| compound | symmetry | case | functional | remark | binding energy of interstitial F to the vacancy (positive if they attract, without zero-point energy) [eV] | binding energy of interstitial F to the vacancy (positive if they attract, with zero-point energy from r2SCAN) [eV] |
|---|---|---|---|---|---|---|
| IrAl | Pm$\bar{3}$m | one F atom captured by the Al monovacancy, fluorine with 8 Ir and 6 Al in its coordination shell | r2SCAN+rVV10 on rescaled r2SCAN geometries | not checked against measurements; the real crystal is probably full of vacancies, unlike this ideal one | 2.00 | 2.04 |